Task: estimate the r2SCANh result for Be3P2 (beryllium phosphide) [Cmmm, no. 65].
Answer: calculated direct band gap 1.33 eV, ρ_calc 2.25 g/cm3 and ΔE vs. competing phases 25 meV atom⁻¹
In the lab, Be3P2 (α, Ia-3) shows a density of 2.25 g/cm³.

Q: What does DFT-HSE06 give for RbTlZnSiTe4 [C2/c, no. 15]?
A: The calculated direct band gap is 1.72 eV, the calculated E_gap with SO coupling is 1.58 eV, the ρ_calc is 4.98 g/cm3 and the ΔE vs. competing phases is 15 meV atom⁻¹.

Task: estimate the DFT-HSE06 result for Hg2WO4 (mercurous tungstate) [P21/c, no. 14].
Answer: calculated direct band gap 3.74 eV, calculated E_gap with SO coupling 3.58 eV, ρ_calc 7.77 g/cm3 and ΔE vs. competing phases 8 meV atom⁻¹

Q: What does DFT-PBEsol give for CuSbTeSe [R3m, no. 160]?
A: The calculated direct band gap is 0.12 eV.

Task: estimate the DFT-HSE06 result for LiCu2TaS4 [P-42m, no. 111].
Answer: calculated direct band gap 3.28 eV, ρ_calc 3.89 g/cm3 and ΔE vs. competing phases 6 meV atom⁻¹

Q: What does DFT-HSE06 give for ZnGaAsS [R3m]?
A: The calculated direct band gap is 1.93 eV and the calculated E_gap with SO coupling is 1.81 eV.

Q: What does DFT-HSE06 give for Se9S [P3121, no. 152]?
A: The calculated direct band gap is 1.87 eV.

Task: estimate the DFT-HSE06 result for SrCa2Co3N3 [Cmmm, no. 65].
Answer: calculated direct band gap 0.76 eV